Computed values

[DFT-LDA] La4Sc (space group I4/mmm) (remark: doubtful: it includes the strain energy of another functional's geometry): ΔHf = 0.1 eV per atom